{"compound": "V2Rh5Pt", "space_group": "Amm2", "method": "r2SCAN", "formation energy [eV per atom]": -0.45}
{"compound": "Sr3GeO", "space_group": "Imma", "method": "r2SCAN+rVV10", "formation energy [eV per atom]": -1.64}
{"compound": "InRhCa", "space_group": "Pnma", "method": "r2SCAN", "formation energy [eV per atom]": -0.61}
{"compound": "PuHgCsTe3", "space_group": "P2_1/m", "method": "r2SCAN+rVV10", "formation energy [eV per atom]": -1.03}